r2SCAN gives La3PSe2 (space group No. 12) a shortest nearest-neighbor distance of 2.962 Å.
HSE06 predicts that ordered Mg0.5Cd0.5Te (space group No. 8) has a shortest nearest-neighbor distance of 2.796 Å.
r2SCAN gives Cs2PbSbH (space group P21/m) a shortest nearest-neighbor distance of 1.932 Å.
PBEsol predicts that Ta2TiTe4 (space group No. 12) has a shortest nearest-neighbor distance of 2.720 Å.
r2SCAN predicts that Ca2RhGeSn (space group No. 12) has a shortest nearest-neighbor distance of 2.452 Å.
r2SCAN predicts that GaPtS (space group No. 4) has a shortest nearest-neighbor distance of 2.356 Å.
r2SCAN gives WNbGe4 (space group No. 12) a shortest nearest-neighbor distance of 2.709 Å.
HSE06 predicts that Ca2RhF8 (space group C2/m) has a shortest nearest-neighbor distance of 1.857 Å.
HSE06 predicts that InCuSrSe3 (space group No. 11) has a shortest nearest-neighbor distance of 2.477 Å.
r2SCAN gives AlZn2Ba2 (space group No. 12) a shortest nearest-neighbor distance of 2.472 Å.
r2SCAN predicts that Sc6SiS5 (space group No. 12) has a shortest nearest-neighbor distance of 2.585 Å.
HSE06 gives HgRbBr3 (space group No. 12) a shortest nearest-neighbor distance of 2.566 Å.